DFT results

Calculations on the elementary step SiH$_3$Cl* → SiH$_3$* + Cl* on the Si-terminated (011) surface of MnP-type RhSi (axes b < a < c) with harmonic transition-state theory on optB88-vdW//rev-vdW-DF2 (remark: the same calculation in rev-vdW-DF2 missed its lab check on barriers; the saddle is mainly another motion than the bond's breaking) yield a log10(k$_1$/s⁻¹), forward step, T = 200 °C of 12.1, a log10(k$_1$/s⁻¹), forward step, T = 300 °C of 12.1, a log10(k$_1$/s⁻¹), forward step, T = 400 °C of 12.1, a log10 of the reverse rate constant in s⁻¹ at 300 °C, per site at unit coverages of 2.7 and a log10 of the reaction probability per incident gas molecule at 300 °C of -0.1. Calculations on an aluminum monovacancy in Al1 N1 (charge 0, spin 3/2, about C3v symmetry, nucleus: N with 3 Al at 1.86 to 1.88 Å, with the most spin, mean of 3 alike) with DD-PBE0 on HSE06 geometries yield an isotropic ¹⁴N hfcc of 10.3 MHz, an axial part b of the ¹⁴N hyperfine interaction (A∥ = a$_{iso}$ + 2b) of 10.8 MHz, a ¹⁴N nuclear quadrupole coupling constant of 4.70 MHz and an atomic spin population (Voronoi partitioning) of 0.707 electrons. With PBE0-D3(BJ)/SMD//B3LYP-D4, we obtain for the aqueous cleavage of the Si-O bond of Si(CH3)3-OSi(OH)3 (a cluster model of a silylated oxide or low-k film) by water (helped by acetic acid) (direct mechanism with no adduct intermediate, 3 additional explicit waters, etchant concentration 1 mol/L) (remark: this method missed its lab check) a Gibbs free energy barrier at 25 °C (largest rise from the reactants or any preceding minimum) of 91.1 kJ/mol and a log10(k$_{Eyring}$/s⁻¹) per bond at 25 °C with 1 mol/L etchant of -3.2. Calculations on the reaction O-H* + Mo(NtBu)2(NMe2)2 → O-Mo(NtBu)2(NMe2)* + HNMe2 (Mo(NtBu)2(NMe2)2 = bis(tert-butylimido)bis(dimethylamido)molybdenum) at a full inhibitor layer of bis(dimethylamino)dimethylsilane (bound by SiMe2(NMe2)2 + H* → SiC4H12N* + C2H7N; 2.1 per nm²), less one molecule per cell, on amorphous SiO2 with 4.1 OH per nm² (1.45 nm² cell) with r2SCAN+rVV10 (remark: not checked against measurements; one patch of a glass that a learned potential made; the reference layer relaxed to a lower form; the slab has a lower form) yield a ΔE$_{rxn}$ (separated reactants → adsorbed products) of -1.26 eV and a ΔE$_{rxn}$ (separated reactants → separated products) of -0.75 eV. Calculations on Ag1 Ca1 (Cmcm) with r2SCAN + Boltzmann transport (remark: this method missed its lab check) yield a phonon-limited electrical resistivity along a at 295 K of 15.1 μΩ-cm, an electrical resistivity due to phonon scattering at 295 K, current along b of 13.5 μΩ-cm, a c-axis phonon-limited resistivity at 295 K of 7.48 μΩ-cm and a direction-averaged phonon-limited resistivity at 295 K of 11.0 μΩ-cm. Calculations on the reaction ScCl* → Sc* + Cl* on Al/Sc-terminated Al3Sc(111) precovered with 12.1 N per nm² (lateral cell area: 1.16 nm²) with RPBE//rev-vdW-DF2 (remark: the surface itself rearranges; the layer rearranges into a higher form than its reference, and a lower one may exist; the layer rearranges into a lower form than its reference; the layer has a lower arrangement that the search missed; the barrier may be too high, as the path starts above the reactants' lowest state; may include a further rebuilding of the surface) yield a reverse activation barrier from the separately adsorbed products of 1.10 eV. Calculations on O on N's site in a stack of amorphous ZrO2 between TiN(001) electrodes (4.2 Å inside the electrode from interface 1, at a site bonded to 6 Ti, 8.6×10¹³ per cm²) with LAK (remark: one site in one model) yield a q$_B$(O), the net Bader charge of -1.48 e. Calculations on Si on Al's site at the top of the slip by 1/6[11-2] on (111) in Al (Fm-3m) with RPBE on r2SCAN geometries (remark: not checked against measurements) yield a ΔE$_{seg}$ (site adjacent to the fault plane, nearest position, negative = segregation favored) of -0.066 eV. Calculations on surface-bound Mo(NH)(OH) on (001)-oriented, Mo/N-terminated beta-phase Mo$_2$N with rev-vdW-DF2 yield a net Bader charge of the adsorbate of -0.60 e, a ΔΦ (after minus before adsorption) at one adsorbate per 1.08 nm² of -0.42 eV and a highest harmonic wavenumber of the adsorbate of 3639 1/cm. Calculations on the gas-phase dissociative electron attachment e⁻ + MeNO2 → CH2NO2 + H⁻ (parent molecule: nitromethane) with B2GP-PLYP-D3(BJ)//ωB97X-D3(BJ) (remark: not checked against measurements) yield a thermodynamic energy threshold E$_{thr}$ at 0 K of 3.70 eV. With HSE06 (relaxed in HSE06), we obtain for interstitial O in amorphous In-Ga-Zn oxide (In:Ga:Zn = 3:1:2) (at a site where it rests at charge 0 as a peroxide ion, with O bonded to Ga at 1.89 Å, In at 2.25 Å, and O bonded to In at 2.29 Å, In at 2.31 Å) (remark: a learned potential made the glass; not checked against measurements, and a related check on crystals missed; the RPA puts such levels lower in energy; one site in one model) an E$_c$ − ε(0/−2) of 0.77 eV. With transition-state theory on PBEsol with r2SCAN+rVV10's prefactor, we obtain for a single Cu adatom at a close-packed step of Ir(100) (remark: the same calculation in r2SCAN+rVV10 missed its lab check on barriers) an adatom jump rate per path on the terrace at 25 °C of 1.0 s⁻¹, an adatom jump rate per path on the terrace at 100 °C of 340 s⁻¹, an adatom jump rate per path on the terrace at 250 °C of 260000 s⁻¹ and an adatom jump rate per path on the terrace at 400 °C of 1e+07 s⁻¹. With rev-vdW-DF2, we obtain for the reaction CH2C(CH2)O* → CH2C(CH)O* + H* on Pt(111) (remark: this method missed its lab check) an activation energy (E$_a$) relative to the adsorbed reactant state of 0.97 eV. Calculations on MoF6 adsorbed on Ru(0001) + (2×2)-O_hcp at θ = 1/4 (slab cell with a surface area of 1.01 nm²) with r2SCAN+rVV10 (remark: not checked against measurements) yield an adsorption energy of the intact molecule, negative when bound of -1.28 eV. With transition-state theory on optB88-vdW//r2SCAN+rVV10, we obtain for the reaction HfCl4 → HfCl3* + Cl* at a full inhibitor layer of hexafluoroacetylacetone (enol) (bound by Hhfac → C5HO2F6* + ½ H2; 2.7 per nm²) on bare copper(111) (1.48 nm² supercell, gas pressure 10 Pa) (remark: not checked against measurements; from a constrained structure, not a true saddle; the inhibitors move aside, over an unknown barrier; the top may be a constrained point on the way into the layer; with estimated vibrations) a base-10 logarithm of the unimolecular rate constant from the adsorbed state in s⁻¹ at 250 °C of 3.8. With ωB97M-V//ωB97X-D3(BJ), we obtain for the electron-induced loss of a singly charged iodine cation from gas-phase CFI leaving neutral CF and 2 free electrons a thermodynamic energy threshold E$_{thr}$ at 0 K of 12.18 eV. Calculations on a C atom (in C4H10AlO; bonded to 3 H and Al) of reacted AlMe2(OiPr) (split into C4H10AlClO (with Cl from the slab, with no bond to the surface) and CH3 (on Si)) on Cl-terminated Si(100)-(2×1) (one Cl per dimer atom) (areal coverage of 0.85 per square nanometer) with r2SCAN ΔSCF on r2SCAN+rVV10 geometries (remark: not checked against measurements; other products may be lower) yield a C 1s core-level shift with respect to C bound to 3 H and Al in gaseous dimethylaluminum isopropoxide of -0.55 eV, an initial-state part of the C 1s shift (relative to C bonded to 3 H and Al in gaseous AlMe2(OiPr)) of 0.55 eV and a final-state (screening) part of the C 1s shift (relative to C bonded to 3 H and Al in gaseous AlMe2(OiPr)) of -1.10 eV. Calculations on an isolated pair of neutral Li and Mg atoms (lowest electronic state found, relative to the separate atoms) with scalar-relativistic MP2 (remark: not checked against measurements) yield an interaction energy ΔE$_{int}$ at 2 Å of 1.496 eV, an interaction energy ΔE$_{int}$ at 2.2 Å of 0.795 eV, an interaction energy ΔE$_{int}$ at 2.4 Å of 0.372 eV and an interaction energy ΔE$_{int}$ at 2.6 Å of 0.139 eV. Calculations on a Si dangling bond (backed by two Si and one O) near the interface of Hf0.5Zr0.5O2/SiO2 on Si(001) (0.6 Å into the Si from interface 1, the upper (001) face of Si against SiO2) with HSE06 (remark: one site in one model; this method missed its lab check) yield an a$_{iso}$ (29Si, atom with the most spin, q = 0) of -463.3 MHz. Calculations on an adsorbed gold cluster of 4 atoms on clean TiN(100) (without surface reaction) with r2SCAN+rVV10 (remark: this method missed its lab check; a larger cell may hold a lower, longer shape) yield an energy of the heaped or upright form less the flat-lying form of 1.01 eV. With HSE06, we obtain for an O vacancy near the interface of amorphous Al2O3 on amorphous InGa3Zn2O8 (5.0 Å into the amorphous InGa3Zn2O8 from interface 2, at a site bonded to 2 Ga + 2 Zn) (remark: one site in one model; not converged with the cell's size; a lower structure may be missing; this method missed its lab check) an effective Hubbard correlation energy U of the defect at charge +1 of -0.94 eV. Calculations on AlMe3 on Cl-terminated Ge(100)-(2×1) with one Cl per dimer atom (associative (non-dissociative) adsorption at 0.78 nm⁻²) with r2SCAN+rVV10 (remark: not checked against measurements; counts from the monomer, though the vapour can be largely dimers; at best metastable, as a reacted form is lower in r2SCAN+rVV10) yield an E$_{ad}$ (negative values indicate attraction to the surface) of -0.40 eV. Calculations on polar o-ZrO$_2$ with 6.25% of the cations replaced by Sc and 1.56% of the O sites left vacant as compensation (+1% biaxially strained (111) film, disorder represented by a single Zr$_{30}$Sc$_2$O$_{63}$ SQS, concerted polarization flip, polar and spacer layers exchanging roles) with r2SCAN+rVV10 yield a volume per cation at the transition state of 34.07 Å3 and a theoretical bandgap (at the transition state) of 4.23 eV. With ωB97M-V/SMD//B3LYP-D4, we obtain for the second intermediate in the aqueous cleavage of the Si-O bond of Si(OH)3-OSn(OH)3 (a cluster model of a silicate of Sn) by HF2⁻ (3 further explicit waters, etchant at 1 mol/L, associative path; at this point: adduct) a Si-O Wiberg bond order (bond to the leaving group) of 0.74, an IAO charge on the central Si atom of 1.89 e, a q$_{IAO}$(leaving O) of -1.03 e and a Wiberg bond order (WBO) of the new silicon–fluorine bond of 0.49. With HSE06 on r2SCAN geometries, we obtain for an O atom (bonded to 1 Ga and 3 Zn at 1.83 to 2.19 Å) in amorphous indium gallium zinc oxide with an atomic ratio of In:Ga:Zn = 4:1:1 (quenched structure 1, no defects) (remark: such values missed their lab check; a learned potential made the glass) a C_Q (e²qQ/h) of ¹⁷O of -1.48 MHz. With r2SCAN with HSE06 band edges + a polaron self-interaction correction, we obtain for La on Al's site in ScAl7N8 (Cm) (an ordered alloy, on the 2a site with 4 N neighbours at a mean 1.91 Å) (remark: less sure for a partly filled d or f shell; the host's gap may be too narrow) an ε(+1/0) − E$_v$ of 0.82 eV and an E$_c$ − ε(+1/0) of 4.53 eV. With scalar-relativistic PBE0, we obtain for an isolated pair of neutral La and Au atoms (lowest electronic state found, relative to the separate atoms) (remark: not checked against measurements) an interaction energy ΔE$_{int}$ at 0.4 Å of 9273.9 eV, an interaction energy ΔE$_{int}$ at 0.45 Å of 6488.2 eV, an interaction energy ΔE$_{int}$ at 0.5 Å of 4692.3 eV, an interaction energy ΔE$_{int}$ at 0.6 Å of 2593.3 eV, an interaction energy ΔE$_{int}$ at 0.7 Å of 1489.4 eV and an interaction energy ΔE$_{int}$ at 0.8 Å of 898.4 eV. Calculations on the formation of the TiCl$_3$⁺/OH⁻ ion pair in electron collisions with free TiCl$_3$(OH) molecules with ωB97M-V//ωB97X-D3(BJ) (remark: not checked against measurements) yield a thermodynamic energy threshold E$_{thr}$ at 0 K of 11.66 eV. With HSE06, we obtain for V_N near the Si$_3$N$_4$/Si(111) interface (d = 2.2 Å from interface 2 into a-Si$_3$N$_4$, local coordination 3 × Si) (remark: one site in one model) a M$_{tot}$ (spin) for charge state +1 of 0.00 μ_B and a shortest Si···Si separation across the vacancy, charge state +1 of 2.49 Å. Calculations on the acid dissociation [Si(C$_2$O$_4$)$_2$(H$_2$O)$_2$] ⇌ [Si(C$_2$O$_4$)$_2$(OH)(H$_2$O)]⁻ + H⁺ in water (ligand, in any protonation state: oxalate) with r2SCAN-D4/SMD//B3LYP-D4 with no outer waters and a literature proton hydration energy (remark: the same calculation in ωB97M-V/SMD missed its lab check; the method's mean absolute error on like measurements is 4.0 log units) yield a pKa (25 °C) of -9.3. Calculations on MoO2Cl2 adsorbed on a full inhibitor layer of aniline (bound by aniline + OH* → C6H6N* + H2O; 2.7 per nm²), less one molecule per cell, on amorphous TiO$_2$ with 4.1×10¹⁴ OH/cm² (slab cell with a surface area of 1.46 nm²) with optB88-vdW//r2SCAN+rVV10 (remark: not checked against measurements; one patch of a glass that a learned potential made) yield an adsorption energy of the intact molecule, negative when bound of -1.45 eV. Calculations on a ruthenium-for-aluminum substitution in corundum (Al$_2$O$_3$) (spin state with total moment 1 μB for defect charge -2 and 2 μB for defect charge -3, metastable form of the defect at charge -2) with HSE06 (remark: one charge is never the lowest (negative U)) yield a total mass-weighted distortion ΔQ (-2/-3) of 4.02 amu^½ Å and a max. atomic displacement, -2/-3 of 0.33 Å.